First-principles data

trigonal AsB6NP4 (P3m1), at p = 2.5 GPa by HSE06 hybrid DFT -> calculated band gap 1.11 eV
monoclinic Sc3Se2Te2 (C2/m) by HSE06 hybrid DFT -> volume 25.2 Å³ per atom
Ba2Cu3O5 (Cmmm) by r2SCAN meta-GGA -> density of states within about 0.2 eV of the Fermi level 0.326 states/eV per atom
cubic B6K (Pm-3m) by DFT-LDA -> volume 10.3 Å³ per atom
trigonal F6MgMo (P-31c) by GGA-PBEsol -> bulk modulus 28 GPa
Li2Ta2SeTe3 (P3m1), at 4 GPa by GGA-PBEsol -> hole mass (harmonic mean over directions) 0.780 m_e
orthorhombic AlCoPtTi (Pmma), uniaxial strain ε = +0.75% along [010] by r2SCAN-L -> calculated band gap 0.00 eV
hexagonal Fe2O6Sr (P63/mcm), keeping the SrRu2O6 lattice by HSE06 hybrid DFT -> net magnetic moment 0.67 μB per atom